Cu₂HgGeSe₂S₂ [C2, No. 5], magnesium on the copper site (Mg_Cu) by HSE -> transition level ε(1+/0) measured from the VBM 0.76 eV, donor ionization energy (1+/0) 0.00 eV
AgCd₂InS₄ [I4̄2m, No. 121], indium vacancy defect (Vac_In) by r²SCAN+rVV10 with HSE06 band edges (remark: further charges may be stable) -> transition level ε(3+/2+) measured from the VBM 0.07 eV, transition level ε(3+/2+) measured down from the CBM 1.70 eV, transition level ε(2+/1+) measured from the VBM 0.31 eV, transition level ε(2+/1+) measured down from the CBM 1.45 eV, transition level ε(1+/0) measured from the VBM 0.59 eV, donor ionization energy (1+/0) 1.17 eV
HfSiO4 [I41/amd], interstitial Hf by DD-RSH-CAM -> transition level ε(4+/3+) measured from the VBM 4.34 eV, transition level ε(4+/3+) measured down from the CBM 4.58 eV, transition level ε(3+/2+) measured from the VBM 5.53 eV, transition level ε(3+/2+) measured down from the CBM 3.39 eV, transition level ε(2+/1+) measured from the VBM 6.25 eV, transition level ε(2+/1+) measured down from the CBM 2.66 eV
GaNbO₄ (gallium niobate) [C2/m, No. 12], chlorine on the oxygen site (Cl_O), site 4i at 0.14 0 0.02 by r²SCAN with HSE06 band edges (remark: further charges may be stable) -> transition level ε(1+/0) measured from the VBM 4.01 eV, donor ionization energy (1+/0) 1.11 eV
HfZrO₄ (HZO) [Pc, No. 7], silicon–gallium defect pair (Si_Hf–Ga_Hf), an ordered alloy by PBE0 (remark: the host may rearrange around Ga_Hf–Si_Hf(+1)) -> transition level ε(1+/0) measured from the VBM 0.98 eV
Sc2(SeO3)3 [P63/m], Zr on Sc's site by HSE -> transition level ε(1+/1−) measured from the VBM 4.10 eV, transition level ε(1+/1−) measured down from the CBM 1.61 eV
Pb₂ZrTiO₆ (PZT 50/50) [R3m, No. 160], lead vacancy defect (Vac_Pb), site 3a at 0 0 0 by HSE -> transition level ε(2+/1+) measured from the VBM 0.48 eV, transition level ε(2+/1+) measured down from the CBM 3.43 eV, transition level ε(1+/2−) measured from the VBM 0.50 eV, transition level ε(1+/2−) measured down from the CBM 3.41 eV
CuInHfS₄ [Imma, No. 74], magnesium on the indium site (Mg_In) by r²SCAN with HSE06 band edges -> acceptor ionization energy (0/1−) 0.02 eV, transition level ε(0/1−) measured down from the CBM 1.28 eV
MoSeS (molybdenum sulfide selenide) [P3̄m1, No. 164], fluorine on the selenium site (F_Se) by HSE -> transition level ε(1+/0) measured from the VBM 0.29 eV, donor ionization energy (1+/0) 1.00 eV
RbIn₅S₈ [C2/m, No. 12], sulfur self-interstitial (Sᵢ) by HSE (remark: further charges may be stable) -> transition level ε(4+/2+) measured from the VBM 0.38 eV, transition level ε(4+/2+) measured down from the CBM 1.95 eV, transition level ε(2+/0) measured from the VBM 1.22 eV, transition level ε(2+/0) measured down from the CBM 1.11 eV
β-Li3TaO4 [C2/c], Mg on Li's site, site 8f at 0.04 0.1 0.13 by r²SCAN with HSE06 band edges (remark: further charges may be stable) -> transition level ε(1+/0) measured from the VBM 4.85 eV, donor ionization energy (1+/0) 1.36 eV
α-quartz silica, boron on the silicon site (B_Si) by PBE0 -> transition level ε(1+/0) measured from the VBM 0.63 eV, acceptor ionization energy (0/1−) 2.29 eV
LiAlTe2 [I-42d], Al on Te's site by HSE (remark: further charges may be stable) -> transition level ε(1−/2−) measured from the VBM 2.89 eV, transition level ε(1−/2−) measured down from the CBM 0.19 eV
Mg(NH₃)₂Cl₂ (magnesium chloride diammoniate) [C2/m, No. 12], oxygen on the nitrogen site (O_N) by r²SCAN+rVV10 with HSE06 band edges (remark: The perfect crystal gains by a distortion that a defect or a carrier set off in another calculation, so it is probably unstable at 0 K, and these numbers are for the undistorted form) -> transition level ε(1+/1−) measured from the VBM 3.53 eV, transition level ε(1+/1−) measured down from the CBM 2.84 eV
C16H6O8Pb2 [C2/m], Cl on O's site, site 8j at 0.2 0.19 0.79 by r²SCAN+rVV10 with HSE06 band edges -> transition level ε(1+/0) measured from the VBM 2.08 eV, donor ionization energy (1+/0) 1.17 eV
HgCd₃S₄ [P4̄3m, No. 215], antisite mercury on the cadmium sublattice (Hg_Cd) by HSE (remark: further charges may be stable) -> transition level ε(2+/0) measured from the VBM 0.07 eV, transition level ε(2+/0) measured down from the CBM 1.59 eV